Computed values

Compound	Case	Theory	Remark	s contribution to the local spin moment in the PAW sphere [electrons]	p-electron spin moment of the atom within its PAW sphere [electrons]
InGaZnO4 (amorphous, low density, 5.53 g/cm³)	O atom (neighbours Ga at 1.86 Å (which has 4 O), Zn at 1.95 Å (4 O), In at 2.19 Å (5 O); H at 1.76 Å; 1.76 Å from the defect) with the most spin in its sphere at an O vacancy holding two H (charge +1; as two H on metals; the missing O was bonded to 2 In, 1 Ga and 1 Zn; nearest metals Ga at 1.7 Å, Zn at 2.0 Å, In at 2.6 Å, In at 2.9 Å and Ga at 3.1 Å)	DFT (r2SCAN)	a learned potential made the glass; the structure isn't a minimum in HSE06; this form is never the stable one in HSE06	0.014	0.241